We ran r²SCAN-D4 on a saddle from the learned potential OrbMol-v2 on the gas-phase oxidative addition of Cl2 to Pt(CH3)2(CO) to form Pt(CH3)2Cl2(CO) (remark: not checked against measurements; DFT didn't confirm this saddle) and found that its relative electronic energy ΔE of the singlet TS (separated reactants as zero) is -11.0 kJ mol⁻¹.

When the gas-phase reaction between ZrF4 and SiF2 yielding the insertion product Zr(SiF3)F3 is calculated with PBE0-D3(BJ) on a saddle from the learned potential OrbMol-v2 (remark: not checked against measurements; DFT didn't confirm this saddle), the saddle-point electronic energy relative to the reactant asymptote on the singlet PES (step 2 of 2) is -59.7 kJ mol⁻¹.

We ran ωB97M-V on a saddle from the learned potential OrbMol-v2 on the gas-phase oxidative addition of SiH4 to Ir(CH2CHCH2)(CO)3 to form IrH(CH2CHCH2)(SiH3)(CO)3 (remark: not checked against measurements; DFT didn't confirm this saddle) and found that its relative electronic energy ΔE of the singlet TS (separated reactants as zero) is 39.5 kJ mol⁻¹.

When the gas-phase insertion IrH(PF3)4 + SiH2 → Ir(SiH3)(PF3)4 is calculated with ωB97M-V on a saddle from the learned potential OrbMol-v2 (remark: not checked against measurements; DFT didn't confirm this saddle), the relative electronic energy ΔE of the singlet TS (separated reactants as zero) is 48.4 kJ mol⁻¹.

We ran r²SCAN-D4 on a saddle from the learned potential OrbMol-v2 on the abstraction SiH2I2(g) + F(g) → SiHI2(g) + HF(g) (remark: not checked against measurements; DFT didn't confirm this saddle) and found that its electronic energy of the doublet transition state relative to the separated reactants is -1.2 kJ mol⁻¹.

When the gas-phase ligand exchange RhF6 + Al(C2H5)3 → Rh(C2H5)F5 + Al(C2H5)2F is calculated with r²SCAN-D4 on a saddle from the learned potential OrbMol-v2 (remark: not checked against measurements; DFT didn't confirm this saddle), the transition-state electronic energy relative to the separated reactants (quartet path) is -206.8 kJ/mol.

When the gas-phase oxygen transfer Ru(CH3)Cp(CO) + N2O → RuO(CH3)Cp(CO) + N2 is calculated with r²SCAN-D4 on a saddle from the learned potential OrbMol-v2 (remark: not checked against measurements; DFT didn't confirm this saddle; a far lower saddle may exist), the E(TS2) − E(separated reactants), triplet path, step 2 of 2 is 39.6 kJ mol⁻¹.

When the gas-phase ligand exchange Ru(acac)2(CO)2 + AlH3 → RuH(acac)(CO)2 + AlH2(acac) (acac: acetylacetonate) is calculated with r²SCAN-D4 on a saddle from the learned potential OrbMol-v2 (remark: not checked against measurements; DFT didn't confirm this saddle), the saddle-point electronic energy relative to the reactant asymptote on the singlet PES (step 2 of 2) is -174.3 kJ mol⁻¹.

When the gas-phase oxidative addition of H2 to RhH(PF3)3 to form RhH3(PF3)3 is calculated with ωB97M-V on a saddle from the learned potential OrbMol-v2 (remark: not checked against measurements; DFT didn't confirm this saddle), the saddle-point electronic energy relative to the reactant asymptote on the singlet PES (step 1 of 2) is -8.9 kJ mol⁻¹.

We ran r²SCAN-D4 on a saddle from the learned potential OrbMol-v2 on gas-phase ligand exchange between NbI5 and Al(C2H5)3 to form Nb(C2H5)I4 and Al(C2H5)2I (remark: not checked against measurements; DFT didn't confirm this saddle) and found that its saddle-point electronic energy relative to the reactant asymptote on the singlet PES (step 2 of 2) is -53.8 kJ mol⁻¹.

We ran r²SCAN-D4 on a saddle from the learned potential OrbMol-v2 on the vapor-phase ligand redistribution IrF6 + Al(N(CH3)2)3 → Ir(N(CH3)2)F5 + Al(N(CH3)2)2F (remark: not checked against measurements; DFT didn't confirm this saddle; strong spin-orbit coupling is left out) and found that its transition-state electronic energy relative to the separated reactants (quartet path, step 1 of 2) is -244.2 kJ/mol and its transition-state electronic energy relative to the separated reactants (quartet path, step 2 of 2) is -237.4 kJ/mol.

When the gas-phase oxidative addition CoCl2 + CH3OH → CoH(CH3O)Cl2 is calculated with r²SCAN-D4 on a saddle from the learned potential OrbMol-v2 (remark: not checked against measurements; DFT didn't confirm this saddle), the transition-state electronic energy relative to the separated reactants (quartet path) is 130.1 kJ/mol.